- GaAl12 (P-1, No. 2): r2SCAN volume 16.0 Å³/atom
- Th2HfSe6 (P-31m, No. 162): G0W0 from r2SCAN (with r2SCAN's spin-orbit coupling added) calculated least direct gap by G0W0 with spin-orbit coupling 2.88 eV, calculated excess of the least direct gap over the band gap by G0W0 with spin-orbit coupling 0.29 eV
- CuTcO4 (P3121), (01-11) surface: r2SCAN+U surface energy 0.20 J/m2
- Rb2Sn2O3 (0001) (R-3m, No. 166): r2SCAN ionization potential 2.71 eV
- BeGeP2 (100) (Pna2_1, No. 33): r2SCAN surface energy 1.00 J/m2
- C53O (F-43m, No. 216): HSE06 density 3.56 g/cm³, energy above competing phases 224 meV/atom
- ScCuSb (10-14) (P6_3mc, No. 186): PBEsol surface energy 1.20 J/m2
- Cs2UO4 (Pnma): r2SCAN+rVV10 magnetic moment 0.00 μB/atom